First-principles data

Ta3NbRu4 [P4/mmm], Pt substituting for Ru (site 4 of 4), 12.5% Pt by DFT-r2SCAN → density of states within about 0.4 eV of the Fermi level 0.782 states/eV per atom
ordered CsHgBrI$_{1.5}$Cl$_{0.5}$ [Pm] by DFT-HSE06 (remark: doubtful: it relaxed to a cell whose proportions differ from the given one's by over 8%) → volume 48.8 Å³/atom